DFT results

KHf2V3O12 (R-3c) / DFT-HSE06 / calculated band gap E$_{g}$ 4.50 eV